Simulation summary

With HSE06 hybrid DFT, we obtain for Pt(Si)-C(i) in silicon (charge +1, spin 1/2, about Cs symmetry, nucleus: Si with 1 C at 1.81 Å, 3 Si at 2.34 to 2.44 Å and 1 Pt at 2.45 Å, 1.81 Å from the atom with the most spin) (remark: the isotropic part lacks core polarization) a ²⁹Si isotropic hyperfine coupling constant of 34.5 MHz and a b(²⁹Si) (A∥ = a + 2b) of -1.58 MHz.